DFT results

| compound | symmetry | case | functional | remark | electron effective mass [m₀] | experiment |
|---|---|---|---|---|---|---|
| Ga8 P7 Sb1 | I$\bar{4}$2m, No. 121 | biaxial ε$_{∥}$ = -0.8%, (001) plane | PBEsol | - | 0.33 | - |
| C$_{2}$H$_{6}$S$_{2}$ | P2$_{1}$2$_{1}$2$_{1}$, No. 19 | - | HSE06+D3(BJ) | - | 1.60 | - |
| Ba1 Ca1 Cl6 In2 | R3, No. 146 | - | r²SCAN | - | 0.91 | - |
| Pb5S2I6 | C2/m | - | r2SCAN+rVV10 | - | 0.45 | - |
| As1 I1 O1 | P$\bar{1}$, No. 2 | - | LDA | - | 0.44 | - |
| In1 O3 Sc1 | P2/m, No. 10 | - | GAM | - | 0.54 | - |
| Bi2 O6 Pb1 Zr1 | R3, No. 146 | - | PBEsol | - | 0.88 | - |
| As2 Se3 | C2/m, No. 12 | at a pressure of 1.5 GPa | MS-B86bl | - | 0.15 | As2 Se3 (phase not stated) at ambient pressure: electron mass 0.36 m_e |
| C$_{6}$H$_{2}$B$_{2}$Cl$_{2}$Se$_{4}$ | P$\bar{1}$, No. 2 | biaxial ε$_{∥}$ = -1%, (001) plane | rVV10 | - | 1.09 | - |
| Al1 Cu1 O2 | C2, No. 5 | - | r²SCAN | - | 0.55 | - |
| Mg2 O4 Ti1 | Imma, No. 74 | (010) plane strained biaxially by -2.4%, remaining dimensions unchanged | r²SCAN | - | 1.68 | - |
| Mo1 S8 W3 | Imm2, No. 44 | uniaxial strain ∥ [100]: -0.5% | rev-vdW-DF2 | doubtful | 0.57 | - |
| F1 O2 Rb1 Se1 | P2$_{1}$/m, No. 11 | - | mBJ | doubtful | 1.34 | - |
| wolframite-type GaTaO4 | P2/c | +1% biaxial strain in the (001) plane | HSE06 | - | 0.85 | - |
| Ag1 In2 Na1 Se4 | I$\bar{4}$2m, No. 121 | - | OFR2 | - | 0.12 | - |
| chalcostibite CuSbS$_{2}$ | - | at a pressure of 1.5 GPa | r²SCAN | - | 0.75 | - |
| chalcopyrite AgGaS$_{2}$ | - | biaxial ε$_{∥}$ = -0.8%, (100) plane | r²SCAN | - | 0.18 | - |
| Cd1 Hg1 S2 | Pna2$_{1}$, No. 33 | biaxial ε$_{∥}$ = +0.75%, (001) plane | mTASK | - | 0.16 | - |
| Al1 Ga1 N2 | P3m1, No. 156 | uniaxial strain ∥ [0001]: +2.4% | SCAN | - | 0.23 | - |
| Lu2InGa2N5 | I4mm | - | r2SCAN+rVV10 | - | 0.24 | - |
| S2 Sc2 Te1 | Immm, No. 71 | biaxial ε$_{∥}$ = +3%, (001) plane | HSE06 | - | 0.63 | - |
| C$_{3}$H$_{9}$In | P4$_{2}$/n, No. 86 | at a pressure of 1.5 GPa | HSE06+D3(BJ) | - | 0.80 | - |
| Ni1 O6 Sr1 Ta1 Y1 | F$\bar{4}$3m, No. 216 | - | PBEsol | doubtful: two programs disagree under PBEsol | 0.71 | - |
| Ba3ScAlO6 | Cmmm | - | PBEsol | - | 0.94 | - |
| Ba1 H1 I1 Se1 | P6$_{3}$mc, No. 186 | - | PBEsol | - | 0.69 | - |
| S3 Sb2 | R$\bar{3}$c, No. 167 | - | PBEsol | doubtful: it relaxed to a cell whose proportions differ from the given one's by over 8% | 0.20 | - |
| ilmenite-type LiNbO$_{3}$ | R$\bar{3}$, No. 148 | uniaxial ε_[1$\bar{1}$00] = +2.25%, ε$_{⊥}$ = 0 | PBEsol | doubtful | 2.35 | - |
| Cl6 Mn1 Sn1 | P312, No. 149 | - | PBEsol | not the ground state; doubtful | 0.63 | - |
| Mg4 S1 Te3 | P3m1, No. 156 | - | PBEsol | - | 0.22 | - |
| Li2SiTe3 | Imm2 | - | TM | - | 0.31 | - |
| C$_{4}$H$_{3}$BrN$_{2}$ | P2$_{1}$/c, No. 14 | at a pressure of 1 GPa | MS-B86bl | - | 5.36 | - |
| AlGaTe2 | Cm | +1.5% biaxial strain in the (001) plane | HSE06+D3 | doubtful | 0.28 | - |